NaSm3GeS7 [P63, hexagonal] / r2SCAN meta-GGA / strongest infrared line 236 cm-1 / strongest infrared line's intensity 1639 km/mol / total infrared intensity 4952 km/mol / highest polar longitudinal frequency 438 cm-1
o-Zr3N4 / r2SCAN meta-GGA / strongest infrared line 250 cm-1 / strongest infrared line's intensity 4721 km/mol / total infrared intensity 16967 km/mol / highest polar longitudinal frequency 760 cm-1
Sr2Sn3O8 [C2/m, monoclinic] / r2SCAN meta-GGA / strongest infrared line 368 cm-1 / strongest infrared line's intensity 1665 km/mol / total infrared intensity 7576 km/mol / highest polar longitudinal frequency 643 cm-1
Rb3GaO3 [C2/m, monoclinic] / r2SCAN meta-GGA / strongest infrared line 590 cm-1 / strongest infrared line's intensity 476 km/mol / total infrared intensity 2486 km/mol / highest polar longitudinal frequency 644 cm-1
Cu2MgMn3O8 [P4332] / PBEsol+U / strongest infrared line 464 cm-1 / strongest infrared line's intensity 1960 km/mol / total infrared intensity 9133 km/mol / highest polar longitudinal frequency 628 cm-1
leiteite (ZnAs2O4) / r²SCAN+rVV10 and r²SCAN / strongest infrared line 592 cm-1 / strongest infrared line's intensity 1168 km/mol / total infrared intensity 4435 km/mol / highest polar longitudinal frequency 803 cm-1
Ba2Sr2CaTi5O15 [Pm, monoclinic] / r2SCAN meta-GGA / strongest infrared line 75 cm-1 / strongest infrared line's intensity 11920 km/mol / total infrared intensity 45876 km/mol / highest polar longitudinal frequency 825 cm-1
Sc2In4O9 [P-3c1, trigonal] / r2SCAN meta-GGA / strongest infrared line 414 cm-1 / strongest infrared line's intensity 4447 km/mol / total infrared intensity 12751 km/mol / highest polar longitudinal frequency 650 cm-1
C4H12BKO12Sr [P1] / r²SCAN+rVV10 and r²SCAN / strongest infrared line 3264 cm-1 / strongest infrared line's intensity 1949 km/mol / total infrared intensity 20748 km/mol / highest polar longitudinal frequency 3762 cm-1
K2Mo2O5(C2O4)2·2H2O [P21/c, monoclinic] / r²SCAN+U+rVV10 and r²SCAN+U / strongest infrared line 3406 cm-1 / strongest infrared line's intensity 3644 km/mol / total infrared intensity 24071 km/mol / highest polar longitudinal frequency 3437 cm-1
InNb3(PO4)6 [R3] / r2SCAN meta-GGA / strongest infrared line 902 cm-1 / strongest infrared line's intensity 9549 km/mol / total infrared intensity 51953 km/mol / highest polar longitudinal frequency 1288 cm-1
InAlSb2 [P-4m2, tetragonal] / r²SCAN+rVV10 and r²SCAN / strongest infrared line 299 cm-1 / strongest infrared line's intensity 372 km/mol / total infrared intensity 699 km/mol / highest polar longitudinal frequency 322 cm-1
Mo3Te4Se2 [P-6m2, hexagonal] / r²SCAN+rVV10 and r²SCAN / strongest infrared line 241 cm-1 / strongest infrared line's intensity 567 km/mol / total infrared intensity 678 km/mol / highest polar longitudinal frequency 337 cm-1
BaPbF6 [R-3] / r2SCAN meta-GGA / strongest infrared line 457 cm-1 / strongest infrared line's intensity 547 km/mol / total infrared intensity 1580 km/mol / highest polar longitudinal frequency 525 cm-1
GeSiO4 [P3121, trigonal] / r2SCAN meta-GGA / strongest infrared line 976 cm-1 / strongest infrared line's intensity 1826 km/mol / total infrared intensity 4308 km/mol / highest polar longitudinal frequency 1127 cm-1
CoTiV4O12 [C2, monoclinic] / r²SCAN+U and HSE06 / strongest infrared line 767 cm-1 / strongest infrared line's intensity 3840 km/mol / total infrared intensity 29785 km/mol / highest polar longitudinal frequency 993 cm-1